Simulation summary

gas-phase dissociative ionization e⁻ + Si(O)MeCl → SiOCl + CH3⁺ + 2 e⁻ by ωB97M-V//ωB97X-D3(BJ) (remark: not checked against measurements) → thermochemical threshold energy at 0 K 13.44 eV
gas-phase DI channel e⁻ + FeCl(CO) → 2e⁻ + Fe(CO)⁺ + Cl by ωB97M-V//ωB97X-D3(BJ) (remark: not checked against measurements) → thermochemical threshold energy at 0 K 11.28 eV
gas-phase dissociative electron attachment e⁻ + AlH2(OMe) → AlH(OMe) + H⁻ by r2SCAN-D4//ωB97X-D3(BJ) (remark: not checked against measurements) → thermochemical threshold energy at 0 K 2.72 eV
SiS(g) + e⁻ → Si(g) + S⁻(g) by PBE0-D3(BJ)//ωB97X-D3(BJ) (remark: not checked against measurements) → thermochemical threshold energy at 0 K 4.09 eV
the gas-phase dissociative electron attachment e⁻ + MoF4(OH) → MoF4 + OH⁻ by CCSD(T)//ωB97X-D3(BJ) (remark: not checked against measurements; some of this molecule's thresholds have a large triples correction) → thermochemical threshold energy at 0 K 1.63 eV
gas-phase dissociative electron attachment e⁻ + ZrCl3(acac) → ZrCl3 + acac⁻, acac: acetylacetonato by ωB97M-V//ωB97X-D3(BJ) (remark: not checked against measurements) → thermochemical threshold energy at 0 K 2.43 eV
electron-impact fragmentation of Ru(OH)3 gas into the positive ion Ru(OH)2⁺ and the negative ion OH⁻ by ωB97M-V//ωB97X-D3(BJ) (remark: not checked against measurements; a ground state's spin is unsure) → thermochemical threshold energy at 0 K 10.01 eV
TaCl3Br⁻ formation by electron attachment to gas-phase TaCl3Br2 with loss of a neutral bromine atom by PBE0-D3(BJ)//ωB97X-D3(BJ) (remark: not checked against measurements; a ground state's spin is unsure) → thermochemical threshold energy at 0 K 1.09 eV
dissociative (e,2e) ionization of gas-phase B(NH2)3 to NH2⁺ and neutral B(NH2)2 by B2GP-PLYP-D3(BJ)//ωB97X-D3(BJ) (remark: not checked against measurements) → thermochemical threshold energy at 0 K 16.37 eV
the gas-phase dissociative ionization e⁻ + RhO(OH) → RhO + OH⁺ + 2 e⁻ by CCSD(T)//ωB97X-D3(BJ) (remark: not checked against measurements; some of this molecule's thresholds have a large triples correction) → thermochemical threshold energy at 0 K 16.16 eV
ionizing electron–Bi(OH) collision yielding OH⁺ + Bi + 2e in the gas phase by r2SCAN-D4//ωB97X-D3(BJ) (remark: not checked against measurements) → thermochemical threshold energy at 0 K 15.72 eV
the gas-phase ion-pair formation e⁻ + NbMe2 → NbMe⁺ + CH3⁻ + e⁻ by PBE0-D3(BJ)//ωB97X-D3(BJ) (remark: not checked against measurements) → thermochemical threshold energy at 0 K 9.56 eV
gas-phase ion-pair formation e⁻ + Mg(tBu)Cl → MgCl⁻ + tBu⁺ + e⁻ by B2GP-PLYP-D3(BJ)//ωB97X-D3(BJ) (remark: not checked against measurements) → thermochemical threshold energy at 0 K 7.23 eV
the gas-phase dissociative ionization e⁻ + iBu → CH3CH(CH)CH3⁺ (rearranged) + H + 2 e⁻, parent molecule: isobutyl radical by r2SCAN-D4//ωB97X-D3(BJ) (remark: not checked against measurements) → thermochemical threshold energy at 0 K 10.10 eV
the gas-phase dissociative electron attachment e⁻ + Si(O)MeCl → SiMeCl⁻ + O by B2GP-PLYP-D3(BJ)//ωB97X-D3(BJ) (remark: not checked against measurements) → thermochemical threshold energy at 0 K 5.34 eV
Cl⁺ fragment ion production via e⁻ + GeOCl2 → GeOCl + Cl⁺ + 2e⁻ in the gas phase by CCSD(T)//ωB97X-D3(BJ) (remark: not checked against measurements) → thermochemical threshold energy at 0 K 16.28 eV
the gas-phase ion-pair formation e⁻ + WCl5(OH) → WCl4(OH)⁺ + Cl⁻ + e⁻ by B2GP-PLYP-D3(BJ)//ωB97X-D3(BJ) (remark: not checked against measurements) → thermochemical threshold energy at 0 K 6.94 eV
gas-phase dissociative ionization e⁻ + BHMeCl → BHCl + CH3⁺ + 2 e⁻ by B2GP-PLYP-D3(BJ)//ωB97X-D3(BJ) (remark: not checked against measurements) → thermochemical threshold energy at 0 K 14.20 eV
gas-phase DI channel e⁻ + SbF4 → 2e⁻ + SbF3⁺ + F by PBE0-D3(BJ)//ωB97X-D3(BJ) (remark: not checked against measurements) → thermochemical threshold energy at 0 K 13.56 eV
the gas-phase dissociative ionization e⁻ + RuF(CO)2 → Ru(CO)2⁺ + F + 2 e⁻ by PBE0-D3(BJ)//ωB97X-D3(BJ) (remark: not checked against measurements) → thermochemical threshold energy at 0 K 12.23 eV
reaction SnCl3I(g) + e⁻ → SnCl3⁺(g) + I⁻(g) + e⁻ by ωB97M-V//ωB97X-D3(BJ) (remark: not checked against measurements) → thermochemical threshold energy at 0 K 8.09 eV
Sb(OH)⁻ formation by electron attachment to gas-phase SbO(OH) with loss of a neutral oxygen atom by CCSD(T)//ωB97X-D3(BJ) (remark: not checked against measurements) → thermochemical threshold energy at 0 K 3.81 eV
gas-phase dissociative ionization e⁻ + SeCl(OMe) → Se(OMe)⁺ + Cl + 2 e⁻ by CCSD(T)//ωB97X-D3(BJ) (remark: not checked against measurements) → thermochemical threshold energy at 0 K 11.36 eV
gas-phase dissociative ionization e⁻ + SiCpH → SiH + Cp⁺ + 2 e⁻ by r2SCAN-D4//ωB97X-D3(BJ) (remark: not checked against measurements) → thermochemical threshold energy at 0 K 11.21 eV
gas-phase ion-pair formation e⁻ + W(SiMe3)F5 → W(SiMe3)F4⁺ + F⁻ + e⁻ by B2GP-PLYP-D3(BJ)//ωB97X-D3(BJ) (remark: not checked against measurements; a ground state's spin is unsure) → thermochemical threshold energy at 0 K 8.58 eV
the gas-phase dissociative electron attachment e⁻ + NiHCl → NiH⁻ + Cl by r2SCAN-D4//ωB97X-D3(BJ) (remark: not checked against measurements; a ground state's spin is unsure) → thermochemical threshold energy at 0 K 3.09 eV
gas-phase dissociative ionization e⁻ + SnCl2(PMe3) → SnCl(PMe3)⁺ + Cl + 2 e⁻ by PBE0-D3(BJ)//ωB97X-D3(BJ) (remark: not checked against measurements) → thermochemical threshold energy at 0 K 9.89 eV
gas-phase dissociative ionization e⁻ + HfCp(OMe) → HfCp⁺ + OCH3 + 2 e⁻ by B2GP-PLYP-D3(BJ)//ωB97X-D3(BJ) (remark: not checked against measurements; a ground state's spin is unsure) → thermochemical threshold energy at 0 K 11.32 eV
electron-impact fragmentation of Fe(C4H6)(CO)3 gas into the anion Fe(C4H6)(CO)2⁻ and the cation CO⁺, ligand: butadiene by ωB97M-V//ωB97X-D3(BJ) (remark: not checked against measurements; the double hybrid and the other functionals disagree) → thermochemical threshold energy at 0 K 14.27 eV
gas-phase dissociative ionization e⁻ + Rh(Me-amd)(C2H4) → Rh(C2H4)⁺ + Me-amd + 2 e⁻, Me-amd: N,N'-dimethylacetamidinato by ωB97M-V//ωB97X-D3(BJ) (remark: not checked against measurements) → thermochemical threshold energy at 0 K 10.07 eV
dissociative electron attachment to gas-phase IrCl2Br2 yielding Br⁻ and IrCl2Br by PBE0-D3(BJ)//ωB97X-D3(BJ) (remark: not checked against measurements; a ground state's spin is unsure) → thermochemical threshold energy at 0 K -1.45 eV
gas-phase ion-pair formation e⁻ + GaMe2(NC4H8) → GaMe(NC4H8)⁺ + CH3⁻ + e⁻, ligand: pyrrolidino by B2GP-PLYP-D3(BJ)//ωB97X-D3(BJ) (remark: not checked against measurements) → thermochemical threshold energy at 0 K 9.17 eV